{"formula": "PtAgF6", "sg": "P-31c", "xc": "PBEsol", "formation energy [eV per atom]": -1.27}
{"formula": "NbSn2S6 (niobium tin sulfide)", "sg": "#12", "xc": "SOGGA", "remark": "doubtful: it includes the strain energy of another functional's geometry", "formation energy [eV per atom]": -0.59}
{"formula": "intermetallic Au7Cd2Ag", "sg": "#8", "xc": "PBEsol", "formation energy [eV per atom]": -0.12}
{"formula": "intermetallic Ta2Nb3Au", "sg": "#65", "xc": "SevenNet-l3i5 (machine-learned potential)", "formation energy [eV per atom]": 0.00}
{"formula": "Fe2Ni3Pt4", "sg": "Fmm2", "xc": "MS-B86bl", "remark": "doubtful: it includes the strain energy of another functional's geometry", "formation energy [eV per atom]": -0.22}
{"formula": "Pb4Cd2Se5Te", "sg": "#164", "xc": "rVV10", "remark": "doubtful: it includes the strain energy of another functional's geometry", "formation energy [eV per atom]": -0.50}
{"formula": "PuBr3 (plutonium bromide)", "sg": "#63", "xc": "PET-OMat-S (machine-learned potential)", "remark": "doubtful: it includes the strain energy of another functional's geometry", "formation energy [eV per atom]": -1.74, "observed": "formation enthalpy -187.2 kcal/mol (298 K)"}
{"formula": "intermetallic VW2Cr3", "sg": "#123", "xc": "OFR2", "remark": "doubtful: it includes the strain energy of another functional's geometry", "formation energy [eV per atom]": -0.01}
{"formula": "Mg6SiCTe2", "sg": "#225", "xc": "PET-OMAD-S (machine-learned potential)", "formation energy [eV per atom]": -0.26}
{"formula": "LaY5As6", "sg": "C2/m", "xc": "WC", "remark": "doubtful: it includes the strain energy of another functional's geometry", "formation energy [eV per atom]": -1.61}
{"formula": "RbGaF3 (rubidium gallium fluoride)", "sg": "#2", "xc": "PET-MAD-S 1.6 (machine-learned potential)", "formation energy [eV per atom]": -2.81}
{"formula": "Zr4SnSiGe2", "sg": "#8", "xc": "LDA", "remark": "doubtful: it includes the strain energy of another functional's geometry", "formation energy [eV per atom]": -0.80}
{"formula": "Ir5RhPt2Al8", "sg": "Fmmm", "xc": "LDA", "remark": "doubtful: it includes the strain energy of another functional's geometry", "formation energy [eV per atom]": -0.98}
{"formula": "intermetallic Au4Cu", "sg": "#139", "xc": "PET-MAD-S 1.6 (machine-learned potential)", "formation energy [eV per atom]": -0.02}
{"formula": "Nb2MoS6", "case": "sheet", "xc": "PBEsol", "formation energy [eV per atom]": -1.06}
{"formula": "Ni2SnTe2", "sg": "P63/mmc", "case": "sheet, 1 layer", "xc": "rev-vdW-DF2", "formation energy [eV per atom]": -0.20}
{"formula": "intermetallic MgLaGa2Al", "sg": "#119", "xc": "r2SCAN", "formation energy [eV per atom]": -0.56}
{"formula": "Ga4AlAs4Sb", "sg": "R3m", "xc": "OFR2", "remark": "doubtful: it includes the strain energy of another functional's geometry", "formation energy [eV per atom]": -0.35}
{"formula": "Sr3TaN3", "sg": "Cmcm", "xc": "PET-MAD-S 1.6+D3(BJ) (machine-learned potential)", "formation energy [eV per atom]": -1.18}
{"formula": "Cu4Al3GaTe8", "sg": "C2", "xc": "r2SCAN", "formation energy [eV per atom]": -0.41}
{"formula": "HfTiN2 (hafnium titanium nitride)", "sg": "#141", "xc": "r2SCAN", "formation energy [eV per atom]": -1.97}
{"formula": "Ba2ScTiO6", "sg": "Fm-3m", "xc": "OFR2", "remark": "doubtful", "formation energy [eV per atom]": -3.14}
{"formula": "Sb2Si3S9", "sg": "#176", "xc": "LDA", "remark": "doubtful: it includes the strain energy of another functional's geometry", "formation energy [eV per atom]": -0.47}
{"formula": "Mg5Pd4Ni", "sg": "P4/mmm", "xc": "LDA", "remark": "doubtful: it includes the strain energy of another functional's geometry", "formation energy [eV per atom]": -0.61}